First-principles data

[DFT-r2SCAN] Sc4SiAsTe2 [#10]: unscreened Drude plasma frequency ħω_p = 3.25 eV, smallest principal Drude plasma energy ħω_p = 2.65 eV, lowest plasmon energy = 16.62 eV, absorptance averaged over the solar spectrum in the opaque limit = 60 %, luminous transmittance T_lum for a 10 nm thin film = 38 %, width of the energy range where the principal components of Re ε differ in sign = 0.05 eV
[DFT-r2SCAN] LaAuAl6 [#123]: unscreened Drude plasma frequency ħω_p = 3.49 eV, smallest principal Drude plasma energy ħω_p = 3.13 eV, lowest plasmon energy = 13.60 eV, absorptance averaged over the solar spectrum in the opaque limit = 39 %, luminous transmittance T_lum for a 10 nm thin film = 18 %, width of the energy range where the principal components of Re ε differ in sign = 0.00 eV
[DFT-r2SCAN] SrMgZn10 [#47]: unscreened Drude plasma frequency ħω_p = 5.73 eV, smallest principal Drude plasma energy ħω_p = 5.18 eV, lowest plasmon energy = 11.47 eV, plasmonic quality factor −ε1/ε2 at 633 nm = 0.42, absorptance averaged over the solar spectrum in the opaque limit = 27 %, luminous transmittance T_lum for a 10 nm thin film = 15 %
[DFT-r2SCAN] Rh2CrGa [#139]: unscreened Drude plasma frequency ħω_p = 2.38 eV, lowest plasmon energy = 12.86 eV, absorptance averaged over the solar spectrum in the opaque limit = 40 %, luminous transmittance T_lum for a 10 nm thin film = 15 %, average imaginary part of the interband relative permittivity (800–2500 nm) = 39
[r2SCAN+rVV10] Ho2Sb5 [P21/m]: unscreened Drude plasma frequency ħω_p = 1.87 eV, smallest principal Drude plasma energy ħω_p = 0.92 eV, lowest plasmon energy = 15.46 eV, absorptance averaged over the solar spectrum in the opaque limit = 44 %, luminous transmittance T_lum for a 10 nm thin film = 19 %, width of the energy range where the principal components of Re ε differ in sign = 0.00 eV
[r2SCAN+rVV10] NbWS4 [#6]: unscreened Drude plasma frequency ħω_p = 2.17 eV, smallest principal Drude plasma energy ħω_p = 0.36 eV, lowest plasmon energy = 0.98 eV, width of the transparent region above the plasmon frequency = 1.20 eV, absorptance averaged over the solar spectrum in the opaque limit = 68 %, luminous transmittance T_lum for a 10 nm thin film = 60 %
[DFT-r2SCAN] Ba2PdPt4Sn3 [#115]: unscreened Drude plasma frequency ħω_p = 4.15 eV, smallest principal Drude plasma energy ħω_p = 2.65 eV, lowest plasmon energy = 11.56 eV, plasmonic quality factor −ε1/ε2 at 633 nm = 0.14, absorptance averaged over the solar spectrum in the opaque limit = 41 %, luminous transmittance T_lum for a 10 nm thin film = 34 %
[DFT-r2SCAN] EuSn3 [Pm-3m]: unscreened Drude plasma frequency ħω_p = 4.41 eV, smallest principal Drude plasma energy ħω_p = 4.18 eV, lowest plasmon energy = 13.79 eV, plasmonic quality factor −ε1/ε2 at 633 nm = 0.94, absorptance averaged over the solar spectrum in the opaque limit = 22 %, luminous transmittance T_lum for a 10 nm thin film = 16 %
[DFT-r2SCAN] BaRu2P2 [#139]: unscreened Drude plasma frequency ħω_p = 3.35 eV, smallest principal Drude plasma energy ħω_p = 2.60 eV, lowest plasmon energy = 13.78 eV, absorptance averaged over the solar spectrum in the opaque limit = 55 %, luminous transmittance T_lum for a 10 nm thin film = 35 %, width of the energy range where the principal components of Re ε differ in sign = 0.02 eV
[DFT-r2SCAN] Ba2Cu2In [#65]: unscreened Drude plasma frequency ħω_p = 4.05 eV, smallest principal Drude plasma energy ħω_p = 3.25 eV, lowest plasmon energy = 8.74 eV, plasmonic quality factor −ε1/ε2 at 633 nm = 0.35, absorptance averaged over the solar spectrum in the opaque limit = 40 %, luminous transmittance T_lum for a 10 nm thin film = 36 %
[r2SCAN+rVV10] Ba2NiRh [#160]: unscreened Drude plasma frequency ħω_p = 2.19 eV, smallest principal Drude plasma energy ħω_p = 1.52 eV, lowest plasmon energy = 6.71 eV, absorptance averaged over the solar spectrum in the opaque limit = 52 %, luminous transmittance T_lum for a 10 nm thin film = 33 %, width of the energy range where the principal components of Re ε differ in sign = 0.00 eV
[DFT-r2SCAN] Ti4Ir5Al [#123]: unscreened Drude plasma frequency ħω_p = 4.96 eV, smallest principal Drude plasma energy ħω_p = 1.55 eV, lowest plasmon energy = 16.54 eV, absorptance averaged over the solar spectrum in the opaque limit = 43 %, luminous transmittance T_lum for a 10 nm thin film = 23 %, width of the energy range where the principal components of Re ε differ in sign = 0.12 eV
[DFT-r2SCAN] CuGaAl2 [#63]: unscreened Drude plasma frequency ħω_p = 8.36 eV, smallest principal Drude plasma energy ħω_p = 7.18 eV, lowest plasmon energy = 14.93 eV, plasmonic quality factor −ε1/ε2 at 633 nm = 0.95, absorptance averaged over the solar spectrum in the opaque limit = 19 %, luminous transmittance T_lum for a 10 nm thin film = 10 %
[DFT-r2SCAN] Ba2MgSn7 [#115]: unscreened Drude plasma frequency ħω_p = 3.63 eV, smallest principal Drude plasma energy ħω_p = 2.25 eV, lowest plasmon energy = 11.16 eV, absorptance averaged over the solar spectrum in the opaque limit = 38 %, luminous transmittance T_lum for a 10 nm thin film = 17 %, width of the energy range where the principal components of Re ε differ in sign = 0.00 eV
[DFT-r2SCAN] Sr3Ga8 [#71]: unscreened Drude plasma frequency ħω_p = 3.78 eV, smallest principal Drude plasma energy ħω_p = 1.94 eV, lowest plasmon energy = 12.54 eV, absorptance averaged over the solar spectrum in the opaque limit = 45 %, luminous transmittance T_lum for a 10 nm thin film = 24 %, width of the energy range where the principal components of Re ε differ in sign = 0.00 eV
[DFT-r2SCAN] Ti5GaSb3 [#193]: unscreened Drude plasma frequency ħω_p = 2.05 eV, smallest principal Drude plasma energy ħω_p = 1.98 eV, lowest plasmon energy = 17.79 eV, absorptance averaged over the solar spectrum in the opaque limit = 45 %, luminous transmittance T_lum for a 10 nm thin film = 28 %, width of the energy range where the principal components of Re ε differ in sign = 0.00 eV
[DFT-r2SCAN] LaMg4In2 [P42/mnm]: unscreened Drude plasma frequency ħω_p = 3.48 eV, lowest plasmon energy = 11.30 eV, plasmonic quality factor −ε1/ε2 at 633 nm = 0.52, absorptance averaged over the solar spectrum in the opaque limit = 36 %, luminous transmittance T_lum for a 10 nm thin film = 23 %, width of the energy range where the principal components of Re ε differ in sign = 0.00 eV
[DFT-r2SCAN] Ti4C [R-3m]: unscreened Drude plasma frequency ħω_p = 2.85 eV, lowest plasmon energy = 16.65 eV, absorptance averaged over the solar spectrum in the opaque limit = 46 %, luminous transmittance T_lum for a 10 nm thin film = 29 %, average imaginary part of the interband relative permittivity (800–2500 nm) = 36
[DFT-r2SCAN] Y2PdSi3 [#44]: unscreened Drude plasma frequency ħω_p = 3.83 eV, smallest principal Drude plasma energy ħω_p = 3.47 eV, lowest plasmon energy = 14.84 eV, absorptance averaged over the solar spectrum in the opaque limit = 47 %, luminous transmittance T_lum for a 10 nm thin film = 29 %, width of the energy range where the principal components of Re ε differ in sign = 0.00 eV
[DFT-r2SCAN] Mg7Au2Sn [#139]: unscreened Drude plasma frequency ħω_p = 5.69 eV, smallest principal Drude plasma energy ħω_p = 5.37 eV, lowest plasmon energy = 10.24 eV, plasmonic quality factor −ε1/ε2 at 633 nm = 0.09, absorptance averaged over the solar spectrum in the opaque limit = 31 %, luminous transmittance T_lum for a 10 nm thin film = 14 %
[DFT-r2SCAN] YMgRh4In2 [#123]: unscreened Drude plasma frequency ħω_p = 3.69 eV, lowest plasmon energy = 13.11 eV, plasmonic quality factor −ε1/ε2 at 633 nm = 0.15, absorptance averaged over the solar spectrum in the opaque limit = 45 %, luminous transmittance T_lum for a 10 nm thin film = 27 %, width of the energy range where the principal components of Re ε differ in sign = 0.00 eV
[DFT-r2SCAN] Y4SiAsS2 [P2/m]: unscreened Drude plasma frequency ħω_p = 3.89 eV, lowest plasmon energy = 16.68 eV, absorptance averaged over the solar spectrum in the opaque limit = 63 %, luminous transmittance T_lum for a 10 nm thin film = 48 %, width of the energy range where the principal components of Re ε differ in sign = 0.00 eV, average imaginary part of the interband relative permittivity (800–2500 nm) = 3.0
[DFT-r2SCAN] La2GaSn [Amm2]: unscreened Drude plasma frequency ħω_p = 2.57 eV, smallest principal Drude plasma energy ħω_p = 1.78 eV, lowest plasmon energy = 12.34 eV, absorptance averaged over the solar spectrum in the opaque limit = 52 %, luminous transmittance T_lum for a 10 nm thin film = 24 %, width of the energy range where the principal components of Re ε differ in sign = 0.02 eV
[DFT-r2SCAN] Zr6IrN4 [#63]: unscreened Drude plasma frequency ħω_p = 3.51 eV, smallest principal Drude plasma energy ħω_p = 2.24 eV, lowest plasmon energy = 15.09 eV, plasmonic quality factor −ε1/ε2 at 633 nm = 0.43, absorptance averaged over the solar spectrum in the opaque limit = 38 %, luminous transmittance T_lum for a 10 nm thin film = 31 %
[DFT-r2SCAN] ordered Hf0.25Ti0.75Si [#6]: unscreened Drude plasma frequency ħω_p = 2.53 eV, lowest plasmon energy = 18.78 eV, absorptance averaged over the solar spectrum in the opaque limit = 46 %, luminous transmittance T_lum for a 10 nm thin film = 27 %, width of the energy range where the principal components of Re ε differ in sign = 0.00 eV, average imaginary part of the interband relative permittivity (800–2500 nm) = 40
[DFT-r2SCAN] Sr2Zn2Ga3 [#12]: unscreened Drude plasma frequency ħω_p = 3.99 eV, smallest principal Drude plasma energy ħω_p = 2.30 eV, lowest plasmon energy = 11.51 eV, plasmonic quality factor −ε1/ε2 at 633 nm = 0.18, absorptance averaged over the solar spectrum in the opaque limit = 43 %, luminous transmittance T_lum for a 10 nm thin film = 31 %
[DFT-r2SCAN] Co2VSi [#123]: unscreened Drude plasma frequency ħω_p = 4.28 eV, smallest principal Drude plasma energy ħω_p = 4.15 eV, lowest plasmon energy = 21.53 eV, absorptance averaged over the solar spectrum in the opaque limit = 43 %, luminous transmittance T_lum for a 10 nm thin film = 15 %, width of the energy range where the principal components of Re ε differ in sign = 0.00 eV
[DFT-r2SCAN] LaMoN3 [#99]: unscreened Drude plasma frequency ħω_p = 1.65 eV, smallest principal Drude plasma energy ħω_p = 0.26 eV, lowest plasmon energy = 12.75 eV, absorptance averaged over the solar spectrum in the opaque limit = 67 %, luminous transmittance T_lum for a 10 nm thin film = 52 %, width of the energy range where the principal components of Re ε differ in sign = 0.01 eV
[r2SCAN+rVV10] Ca3Cu2 [#36]: unscreened Drude plasma frequency ħω_p = 3.49 eV, smallest principal Drude plasma energy ħω_p = 3.10 eV, plasmonic quality factor −ε1/ε2 at 633 nm = 1.6, absorptance averaged over the solar spectrum in the opaque limit = 28 %, luminous transmittance T_lum for a 10 nm thin film = 52 %, average imaginary part of the interband relative permittivity (800–2500 nm) = 37
[DFT-r2SCAN] TaNb14Sn [#123]: unscreened Drude plasma frequency ħω_p = 5.31 eV, lowest plasmon energy = 20.68 eV, plasmonic quality factor −ε1/ε2 at 633 nm = 0.46, absorptance averaged over the solar spectrum in the opaque limit = 33 %, luminous transmittance T_lum for a 10 nm thin film = 24 %, width of the energy range where the principal components of Re ε differ in sign = 0.00 eV
[DFT-r2SCAN] MgPd2Sb [#123]: unscreened Drude plasma frequency ħω_p = 7.01 eV, smallest principal Drude plasma energy ħω_p = 6.27 eV, lowest plasmon energy = 15.10 eV, plasmonic quality factor −ε1/ε2 at 633 nm = 0.81, absorptance averaged over the solar spectrum in the opaque limit = 33 %, luminous transmittance T_lum for a 10 nm thin film = 47 %
[DFT-r2SCAN] Sc2PdZn [Fm-3m]: unscreened Drude plasma frequency ħω_p = 5.09 eV, lowest plasmon energy = 13.04 eV, plasmonic quality factor −ε1/ε2 at 633 nm = 0.48, absorptance averaged over the solar spectrum in the opaque limit = 41 %, luminous transmittance T_lum for a 10 nm thin film = 57 %, average imaginary part of the interband relative permittivity (800–2500 nm) = 16